{"compound": "Ti-decorated bcc Mo Σ3(110) twist GB", "system": "one solute atom per 0.84 nm²", "method": "r2SCAN meta-GGA", "remark": "not checked against measurements", "energy change on moving the solute from a substitutional site in bulk Mo to its most stable site on either fracture surface [eV]": -0.07}